First-principles data

Crystal & Symmetry & Functional & Enthalpy of formation [eV/atom] \\
\hline
Sr$_{8}$Pt$_{2}$PdAu & P$\bar{1}$, No. 2 & GAM & -0.34 \\